Within evGW0@r2SCAN, triclinic C4H20B4Cl2N2O6 (space group P-1) (+2.4% uniaxial strain along [010]) is found to have a calculated band-gap energy of 7.47 eV.
tetragonal Pt5NiAs (space group P4/mmm) was studied in r²SCAN, where its average volume per atom equals 15.5 Å³ per atom.
Within HSE12s, triclinic ordered Sr0.25Ca1.75Ni (space group P1) (+3% biaxial strain in the (100) plane) is found to have a DOS near EF (about ±0.4 eV) of 0.601 states/eV per atom.
tetragonal ReRh5Ni2 (space group I4/mmm) (at 4 GPa) was studied in r²SCAN, where its DOS near EF (about ±0.2 eV) equals 1.007 states/eV per atom, its spin polarization ratio near the Fermi energy equals -21.26 % and its max. atomic spin moment ms equals 0.674 Bohr magnetons.
Ru2IrCo3Ni2 (space group Pmmm) was studied in OFR2 (remark: doubtful: it includes the strain energy of another functional's geometry), where its formation enthalpy equals 0.11 eV atom⁻¹.
Within MACE-MPA-0 (machine-learned potential), rhombohedral Cd5Zn2Se3Te4 (space group R3m) (+2.25% shear strain between [1-100] and [11-20]) is found to have an elastic strain energy of 0.844 meV/atom and a σ_shear of 0.377 GPa.
tetragonal BaMg2LaCo (space group P4/mmm) was studied in N12-SX, where its DOS near EF (about ±0.2 eV) equals 0.450 states/eV per atom.
Within SevenNet-l3i5 (machine-learned potential), tetragonal Mn4N3 (space group I4/mmm) is found to have an incompressibility of 145 GPa.
Within SCAN, hexagonal Mn4GaC2As (space group P-6m2) is found to have a net spin moment of 1.13 μB per atom.
TaNbPd6 (space group P21/m) (at 8 GPa) was studied in r²SCAN, where its longest Ta–neighbour distance in the first coordination sphere equals 2.794 angstrom and its (V − V0)/V0 equals -3.274 %.
tetragonal Pu3Sn (space group P4mm) was studied in GGA-PBEsol, where its DOS near EF (about ±0.4 eV) equals 3.283 states/eV per atom and its max. atomic spin moment ms equals 4.989 Bohr magnetons.
tetragonal Cs3CrO8 (space group I-42m) was studied in HSE (remark: doubtful: it includes the strain energy of another functional's geometry), where its formation enthalpy equals -1.10 eV atom⁻¹.
Within LAK, tetragonal Mn2IrCo2PdGa2 (space group P-4m2) (at 2 GPa) is found to have a net spin moment of 1.21 μB per atom.
monoclinic PdPtSi2S6 (space group Cm) was studied in PBEsol+DMFT, where its maximum dynamically screened moment of a d shell in the paramagnetic state equals 0.019 Bohr magnetons and its largest instantaneous d-shell magnetic moment equals 0.815 Bohr magnetons.
Within rev-vdW-DF2, rhombohedral OsBi6O12 (space group R-3) is found to have a formation enthalpy of -1.34 eV atom⁻¹.
Within r2SCAN+D3(BJ), trigonal TiSnPtSe6 (space group P3m1) (+2% uniaxial strain along [1-100], other dimensions held) is found to have a R at 589 nm of 44.19 %, a 589 nm refractive index of 3.770, an extinction coefficient k at 589 nm of 2.066, a 193 nm refractive index of 2.260 and an extinction coefficient k at 193 nm of 2.014.